- amorphous InGaZnO4 (cooled at 270 K/ps), O atom (bonded to 1 In, 1 Ga and 1 Zn at 1.85 to 2.03 Å), defect-free, quenched sample 1: LAK on r²SCAN geometries (remark: such values missed their lab check; a learned potential made the glass) quadrupole coupling C_Q of ¹⁷O 3.90 MHz
- amorphous indium gallium zinc oxide with an atomic ratio of In:Ga:Zn = 3:1:2, O atom (bonded to 3 In; 3.32 Å from the defect) at interstitial H (charge +1; as a hydroxyl; nearest metals In at 2.6 Å, In at 2.6 Å, In at 2.7 Å, Ga at 2.8 Å and Ga at 2.9 Å): LAK on r²SCAN geometries (remark: such values missed their lab check; a learned potential made the glass) quadrupole coupling C_Q of ¹⁷O 4.10 MHz
- amorphous indium gallium zinc oxide with an atomic ratio of In:Ga:Zn = 5:1:6, O atom (bonded to 1 In and 2 Zn; 3.39 Å from the defect) at an O vacancy holding two H (charge 0; as two H on metals; the missing O was bonded to 2 In and 1 Ga; nearest metals Ga at 1.8 Å, In at 2.1 Å, Zn at 3.0 Å, In at 3.2 Å and Zn at 3.4 Å): HSE06 on r²SCAN geometries (remark: such values missed their lab check; a learned potential made the glass; includes a lasting rearrangement of the glass) quadrupole coupling C_Q of ¹⁷O 4.67 MHz
- amorphous indium gallium zinc oxide with an atomic ratio of In:Ga:Zn = 4:2:3, O atom (of a hydroxyl; neighbours In at 2.11 Å (which has 6 O), In at 2.24 Å (6 O); H at 0.983 Å; 0.98 Å from the defect) at interstitial H (charge -1; as a hydroxyl; nearest metals In at 2.4 Å, In at 2.5 Å, Ga at 2.9 Å, Ga at 2.9 Å and In at 3.1 Å): DFT (r2SCAN) (remark: such values missed their lab check; a learned potential made the glass; it may ionize in a larger cell; metals trap two of the electrons, and in HSE06 such forms are almost never as stable as charge +1; includes a lasting rearrangement of the glass) quadrupole coupling C_Q of ¹⁷O 6.07 MHz, field-gradient asymmetry η 0.69
- In-Ga-O in the amorphous phase (In:Ga at. ratio 3:1), O atom (bonded to 4 In; 3.35 Å from the defect) at an O vacancy (charge +2; the missing O was bonded to 3 In and 1 Ga; nearest metals In at 2.2 Å, Ga at 2.3 Å, In at 2.3 Å, In at 2.8 Å and Ga at 3.1 Å): LAK on r²SCAN geometries (remark: such values missed their lab check; a learned potential made the glass; the sign means little, as η is near 1) quadrupole coupling C_Q of ¹⁷O 1.04 MHz
- amorphous indium gallium zinc oxide with an atomic ratio of In:Ga:Zn = 2:1:1, O atom (bonded to 3 In and 1 Ga; 2.57 Å from the defect) at an O vacancy holding two H (charge +2; as one H on metal and a hydroxyl; the missing O was bonded to 4 In; nearest metals In at 2.0 Å, In at 2.3 Å, In at 2.4 Å, In at 2.7 Å and In at 3.6 Å): LAK on r²SCAN geometries (remark: such values missed their lab check; a learned potential made the glass) quadrupole coupling C_Q of ¹⁷O -2.21 MHz
- amorphous indium gallium zinc oxide with an atomic ratio of In:Ga:Zn = 2:2:1, O atom (bonded to 3 In and 1 Zn; 3.24 Å from the defect) at interstitial H (charge -1; as H on metal; nearest metals In at 1.9 Å, In at 2.0 Å, Zn at 2.5 Å, Ga at 2.7 Å and Zn at 3.1 Å): LAK on r²SCAN geometries (remark: such values missed their lab check; a learned potential made the glass; usually not the lowest form at this charge; includes a lasting rearrangement of the glass) quadrupole coupling C_Q of ¹⁷O -2.98 MHz
- amorphous Ga-Zn oxide (Ga:Zn = 1:5), O atom (bonded to 4 Zn; 3.91 Å from the defect) at interstitial H (charge +1; as a hydroxyl; nearest metals Zn at 2.4 Å, Zn at 2.5 Å, Zn at 2.5 Å, Zn at 2.6 Å and Zn at 2.6 Å): DFT (r2SCAN) (remark: such values missed their lab check; a learned potential made the glass) quadrupole coupling C_Q of ¹⁷O -2.56 MHz, field-gradient asymmetry η 0.65
- amorphous indium gallium zinc oxide with an atomic ratio of In:Ga:Zn = 1:1:4, O atom (bonded to 1 In, 1 Ga and 2 Zn; 3.73 Å from the defect) at an O vacancy (charge +2; the missing O was bonded to 2 In, 1 Ga and 1 Zn; nearest metals In at 1.9 Å, Zn at 2.0 Å, Ga at 2.4 Å, In at 2.6 Å and Zn at 3.2 Å): LAK on r²SCAN geometries (remark: such values missed their lab check; a learned potential made the glass) quadrupole coupling C_Q of ¹⁷O 2.72 MHz
- amorphous In-Ga-Zn oxide (In:Ga:Zn = 1:3:6), O atom (bonded to 1 Ga and 3 Zn; 2.63 Å from the defect) at interstitial H (charge -1; as H on metal; nearest metals Ga at 1.6 Å, Zn at 2.1 Å, In at 2.7 Å, Zn at 3.2 Å and Ga at 3.3 Å): LAK on r²SCAN geometries (remark: such values missed their lab check; a learned potential made the glass; usually not the lowest form at this charge; includes a lasting rearrangement of the glass; the sign means little, as η is near 1) quadrupole coupling C_Q of ¹⁷O 2.40 MHz
- In-Zn-O in the amorphous phase (In:Zn at. ratio 2:1), O atom (neighbours Zn at 2.05 Å (which has 4 O), In at 2.10 Å (5 O), In at 2.30 Å (6 O), In at 2.35 Å (6 O); 3.59 Å from the defect) at interstitial H (charge -1; as H on metal; nearest metals Zn at 1.6 Å, Zn at 1.7 Å, In at 3.0 Å, Zn at 3.3 Å and In at 3.4 Å): HSE06 on r²SCAN geometries (remark: such values missed their lab check; a learned potential made the glass; usually not the lowest form at this charge) quadrupole coupling C_Q of ¹⁷O -4.59 MHz, field-gradient asymmetry η 0.53
- amorphous indium gallium zinc oxide with an atomic ratio of In:Ga:Zn = 1:1:2, O atom (bonded to 2 In, 1 Ga and 1 Zn; 2.82 Å from the defect) at an O vacancy holding one H (charge +1; as H on metal; the missing O was bonded to 1 In, 1 Ga and 1 Zn; nearest metals Ga at 1.6 Å, In at 2.1 Å, Zn at 2.4 Å, Zn at 3.2 Å and Zn at 3.3 Å): HSE06 on r²SCAN geometries (remark: such values missed their lab check; a learned potential made the glass) quadrupole coupling C_Q of ¹⁷O -2.07 MHz
- In-Ga-O in the amorphous phase (In:Ga at. ratio 1:5), O atom (bonded to 3 Ga; 2.87 Å from the defect) at an O vacancy (charge 0; the missing O was bonded to 1 In and 3 Ga; nearest metals Ga at 1.3 Å, In at 2.2 Å, Ga at 2.4 Å, Ga at 3.0 Å and In at 3.5 Å): LAK on r²SCAN geometries (remark: such values missed their lab check; a learned potential made the glass) quadrupole coupling C_Q of ¹⁷O 5.44 MHz
- amorphous In-Ga-Zn oxide (In:Ga:Zn = 1:3:2), O atom (bonded to 1 Ga and 3 Zn; to 1 Ga and 2 Zn without the defect; 2.72 Å from the defect) at interstitial H (charge -1; as H on metal; nearest metals Ga at 1.6 Å, Zn at 2.0 Å, Ga at 2.6 Å, Ga at 2.9 Å and Ga at 3.0 Å): LAK on r²SCAN geometries (remark: such values missed their lab check; a learned potential made the glass; usually not the lowest form at this charge) quadrupole coupling C_Q of ¹⁷O 3.22 MHz
- amorphous In-Ga oxide (In:Ga = 1:1), O atom (bonded to 1 In and 2 Ga at 1.86 to 2.17 Å), defect-free, quenched sample 4: HSE06 on r²SCAN geometries (remark: such values missed their lab check; a learned potential made the glass) quadrupole coupling C_Q of ¹⁷O 4.22 MHz
- amorphous indium gallium zinc oxide with an atomic ratio of In:Ga:Zn = 10:1:1, O atom (bonded to 4 In; 3.27 Å from the defect) at an O vacancy (charge 0; the missing O was bonded to 4 In; nearest metals In at 1.9 Å, In at 2.1 Å, In at 2.3 Å, In at 2.3 Å and In at 3.4 Å): DFT (r2SCAN) (remark: such values missed their lab check; a learned potential made the glass) quadrupole coupling C_Q of ¹⁷O 1.76 MHz, field-gradient asymmetry η 0.63
- In-Zn-O in the amorphous phase (In:Zn at. ratio 5:1), O atom (bonded to 4 In; 3.49 Å from the defect) at interstitial H (charge -1; as H on metal; nearest metals Zn at 1.6 Å, In at 1.9 Å, In at 2.9 Å, Zn at 3.1 Å and In at 3.5 Å): LAK on r²SCAN geometries (remark: such values missed their lab check; a learned potential made the glass; usually not the lowest form at this charge) quadrupole coupling C_Q of ¹⁷O 1.31 MHz
- amorphous indium gallium zinc oxide with an atomic ratio of In:Ga:Zn = 5:1:3, O atom (bonded to 2 In and 2 Zn at 1.99 to 2.18 Å), defect-free, quenched sample 1: HSE06 on r²SCAN geometries (remark: such values missed their lab check; a learned potential made the glass) quadrupole coupling C_Q of ¹⁷O -1.95 MHz
- amorphous In2O3, O atom (bonded to 4 In; 3.81 Å from the defect) at interstitial H (charge -1; as H on metal; nearest metals In at 1.8 Å, In at 2.0 Å, In at 2.2 Å, In at 3.0 Å and In at 3.4 Å): DFT (r2SCAN) (remark: such values missed their lab check; a learned potential made the glass; usually not the lowest form at this charge; includes a lasting rearrangement of the glass) quadrupole coupling C_Q of ¹⁷O -2.16 MHz, field-gradient asymmetry η 0.56